{"compound": "the gas-phase protolysis Ru(C2H5)Cp(CO)2 + HI → Ru(C2H5)I(CO)2 + CpH", "method": "ωB97X-D3(BJ)", "newly formed Ru–I bond distance in product 1 [Å]": 2.61, "Mayer bond index for the Ru-I bond formed in the first product": 0.91, "Hirshfeld charge q(Ru) in the first product [e]": 0.31, "length of the newly formed H–C bond in the second product [Å]": 1.11, "MBO(H–C) for the new bond in the second product": 0.92}
{"compound": "gaseous RuI2", "method": "PBE0-D3(BJ)", "remark": "spin-orbit coupling is treated only roughly", "Ru-I bond distance, center to ligand [Å]": 2.556, "q_IAO of the central Ru [e]": 0.75, "net atomic charge of the central ruthenium atom by Bader partitioning [e]": 0.74}